Calculated properties

1. ordered Mo0.5W1.5Ta in P2/m: MACE-MPA-0 (machine-learned potential) arithmetic mean of the Voigt and Reuss shear moduli 115.0 GPa, VRH Young's modulus 307.5 GPa, ν_VRH 0.337, vL (polycrystal) 5.287 km/s, shear sound speed (polycrystalline) 2.619 km/s, Debye temperature derived from elastic moduli 342.6 K
2. CsHO in Cmc21: r2SCAN average volume per atom 18.5 A^3/atom
3. Na2ZnSiS2Se2 in Fmm2, -1.2% biaxial strain in the (010) plane: PBEsol average volume per atom 23.5 A^3/atom
4. CdSc2S4 in P-42m, on the lattice of CdAl2S4: r2SCAN mean nearest-neighbour (NN) spacing 2.409 Å, ⟨dNN⟩ (Sc site, 4-fold coordination) 2.398 Å